Simulation summary

Task: estimate the r2SCAN result for CoAlB (P4/nmm, No. 129).
Answer: density 5.283 g/cm³, nearest-neighbor distance averaged over all atoms 2.142 angstrom, cell parameter a 3.414 angstrom, c 5.215 angstrom and mean bond length between the Al site and its 14 nearest neighbours 2.624 angstrom

Q: What does r2SCAN give for In$_2$CoY (Cmcm, No. 63)?
A: The density is 7.647 g/cm³, the nearest-neighbor distance averaged over all atoms is 2.718 angstrom, the cell parameter a is 4.255 angstrom, the unit-cell parameter b is 10.28 angstrom, the c is 7.499 angstrom and the mean separation ⟨d⟩ between cobalt and its 9 closest neighbors is 2.796 angstrom.

Task: estimate the r2SCAN result for NbCuSn (P63/mmc).
Answer: density 8.986 g/cm³, nearest-neighbor distance averaged over all atoms 2.699 angstrom, cell parameter a 4.490 angstrom, c 5.824 angstrom and mean bond length between the Nb site and its 14 nearest neighbours 2.965 angstrom

Task: estimate the HSE06 result for HfAg$_4$Te$_3$S (Cm, No. 8).
Answer: density 6.495 g/cm³, nearest-neighbor distance averaged over all atoms 2.622 angstrom, cell parameter a 9.008 angstrom, unit-cell parameter b 9.191 angstrom, c 7.676 angstrom and angle between the a and c axes of the conventional cell 124.5 °